DFT results

r²SCAN predicts that Sc3Cu2 (P-3m1, trigonal) has a volume of 19.5 Å³/atom.
r²SCAN gives PbSn2S2Te (Cmc21, orthorhombic) a density of 5.564 g/cm³, a mean distance to the nearest neighbour of 2.735 Å, a lattice constant a of 18.49 Å, a lattice constant b of 6.476 Å, a lattice constant c of 6.343 Å and a mean distance from Te to its 6 nearest neighbours of 3.180 Å.